Computed values

Within r2SCAN+U, FeGa3O6 (P-1) is found to have a theoretical density of 5.62 g/cm³ and an E_compound − E_competing phases of 37 meV atom⁻¹.

IrPd2Al2Sb (P4/nmm, No. 129) was studied in PBEsol, where its theoretical density equals 9.87 g/cm³, its E_compound − E_competing phases equals 71 meV atom⁻¹ and its density of states at the Fermi level equals 0.27 per eV per atom.

Within r2SCAN+rVV10, Sr4Hf3Si(BO3)8 (R-3) is found to have a theoretical density of 5.00 g/cm³, an E_compound − E_competing phases of 40 meV atom⁻¹ and a cohesion energy of 6.94 eV atom⁻¹.

K6FeSi8 (P-1, No. 2) (non-spin-polarized) was studied in r2SCAN, where its theoretical density equals 1.90 g/cm³ and its cohesion energy equals 3.13 eV atom⁻¹.

Within r2SCAN, KNa3Pd4P8 (P-1, No. 2) is found to have a theoretical density of 4.48 g/cm³ and a cohesion energy of 3.47 eV atom⁻¹.

K2Zn2ZrS5 (C2/m, No. 12) was studied in r2SCAN, where its theoretical density equals 3.25 g/cm³, its E_compound − E_competing phases equals 30 meV atom⁻¹ and its cohesion energy equals 3.91 eV atom⁻¹.

Within r2SCAN+rVV10, CaAg2MgF6 (P21/c) is found to have a theoretical density of 4.94 g/cm³, an E_compound − E_competing phases of 44 meV atom⁻¹ and a cohesion energy of 4.45 eV atom⁻¹.

Within r2SCAN, Mo2PdB2 (Pmmn, No. 59) is found to have a theoretical density of 9.45 g/cm³, an E_compound − E_competing phases of 52 meV atom⁻¹, a cohesion energy of 5.92 eV atom⁻¹ and a density of states at the Fermi level of 0.50 per eV per atom.

BaBiO3 (P-1, No. 2) was studied in PBEsol, where its theoretical density equals 7.83 g/cm³, its E_compound − E_competing phases equals 54 meV atom⁻¹ and its density of states at the Fermi level equals 0.07 per eV per atom. In experiments on BaBiO3 (orthorhombic), the density is 7.88 g/cm³.

RbTaNb2O8 (Cmmm) was studied in r2SCAN+rVV10, where its theoretical density equals 6.14 g/cm³, its E_compound − E_competing phases equals 23 meV atom⁻¹ and its cohesion energy equals 6.71 eV atom⁻¹.

Within r2SCAN, Ni8Al2Si (Cmmm, No. 65) is found to have a theoretical density of 7.69 g/cm³, an E_compound − E_competing phases of 10 meV atom⁻¹, a cohesion energy of 4.91 eV atom⁻¹ and a density of states at the Fermi level of 0.56 per eV per atom.

Sn7Ge15IrO44(AsO4) (P1, No. 1) was studied in r2SCAN, where its theoretical density equals 5.19 g/cm³, its E_compound − E_competing phases equals 92 meV atom⁻¹ and its cohesion energy equals 4.84 eV atom⁻¹.

Within r2SCAN, Lu2Ac3Al3O12 (Ia-3d, No. 230) is found to have a theoretical density of 7.67 g/cm³, an E_compound − E_competing phases of 52 meV atom⁻¹ and a cohesion energy of 6.82 eV atom⁻¹.

Within r2SCAN+rVV10, MgNiTe (F-43m, No. 216) is found to have a theoretical density of 6.36 g/cm³, an E_compound − E_competing phases of 194 meV atom⁻¹, a cohesion energy of 3.57 eV atom⁻¹ and a density of states at the Fermi level of 0.01 per eV per atom.

Y5Si3H (P63/mcm, No. 193) was studied in r2SCAN, where its theoretical density equals 4.52 g/cm³, its E_compound − E_competing phases equals 6 meV atom⁻¹, its cohesion energy equals 4.90 eV atom⁻¹ and its density of states at the Fermi level equals 0.47 per eV per atom.

Within r2SCAN, MgAuGa (P-62m, No. 189) is found to have a theoretical density of 9.11 g/cm³, an E_compound − E_competing phases of -34 meV atom⁻¹, a cohesion energy of 3.10 eV atom⁻¹ and a density of states at the Fermi level of 0.27 per eV per atom.

Within r2SCAN, CaNiSi (Pnma, No. 62) is found to have a theoretical density of 4.14 g/cm³, an E_compound − E_competing phases of 84 meV atom⁻¹, a cohesion energy of 4.31 eV atom⁻¹ and a density of states at the Fermi level of 0.58 per eV per atom.

Within r2SCAN, Ca12Si3O16(OH)4 (P-4) is found to have a theoretical density of 3.12 g/cm³, an E_compound − E_competing phases of 41 meV atom⁻¹ and a cohesion energy of 5.62 eV atom⁻¹.

Within r2SCAN+rVV10, TaNF2 (P63/mmc, No. 194) is found to have a theoretical density of 6.44 g/cm³, an E_compound − E_competing phases of 304 meV atom⁻¹ and a cohesion energy of 6.04 eV atom⁻¹.

Within r2SCAN, Ta2CoAl3 (R-3m, No. 166) is found to have a theoretical density of 9.49 g/cm³, a cohesion energy of 5.67 eV atom⁻¹ and a density of states at the Fermi level of 0.336 per eV per atom.

Within r2SCAN, Ru2ZrSn (Fm-3m, No. 225) is found to have a theoretical density of 10.28 g/cm³, an E_compound − E_competing phases of -194 meV atom⁻¹ and a cohesion energy of 6.04 eV atom⁻¹.

Zr3TaN4 (Pm-3m, No. 221) was studied in PBEsol, where its theoretical density equals 9.28 g/cm³, its E_compound − E_competing phases equals 83 meV atom⁻¹ and its density of states at the Fermi level equals 0.35 per eV per atom.

FeOF (Pmc21, No. 26) was studied in r2SCAN+U, where its theoretical density equals 4.18 g/cm³ and its E_compound − E_competing phases equals 67 meV atom⁻¹. When FeOF (rutile, P42/mnm) is measured, the density is 4.55 g/cm³ (single crystal, X-ray density, X-ray cell).

La4NiBi3S (R3m, No. 160) was studied in r2SCAN+rVV10, where its theoretical density equals 7.83 g/cm³, its E_compound − E_competing phases equals 85 meV atom⁻¹, its cohesion energy equals 4.95 eV atom⁻¹ and its density of states at the Fermi level equals 0.29 per eV per atom.